First-principles data

| formula | space group | case | method | result |
|---|---|---|---|---|
| RuNb3Zr | R3m, no. 160 | - | DFT-PBEsol | ΔEf -0.13 eV atom⁻¹ |
| ZnAgZr | P-62m, no. 189 | applied [0001]–[1-100] shear of +3.6% | BEEF-vdW | calculated band-gap energy 0.00 eV |